First-principles data

crystal & system & functional & remark & pre-reaction adsorption energy (negative = energetically favorable) [eV] & E$_{rxn}$ (non-interacting reactants to non-interacting products) [eV] & overall reaction energy at the most favourable site found (isolated reactants → isolated products) [eV] & ΔE$_{rxn}$ from separated reactants to products still adsorbed on the surface [eV] & energy cost of releasing the product molecule from the surface into the gas phase [eV] \\
\hline
α-cristobalite SiO$_{2}$(101) with a single-silanol density of 4.9 nm⁻² & reaction O-H* + SnBr4 → O-SnBr3* + HBr (first ligand exchange), slab area 1.63 nm² per cell & RPBE//r2SCAN+rVV10 & not checked against measurements & 0.32 & 0.89 & 0.91 & 0.85 & 0.03 \\